bare α-quartz SiO2(0001), closed by siloxane bridges, etch step (*O)2SiF2 + HF(g) + HF(g) → (*O)SiF3 + *OH + HF(g) (HF breaking the Si-O back bond, with a second HF as the proton's relay; once the site has reacted with 2 HF), 1.44 nm² cell by r2SCAN+rVV10 (remark: charges from the smooth valence density) → Bader charge of the reacting Si atom at the transition state 3.29 e, Bader charge of the reacting O atom at the transition state -1.56 e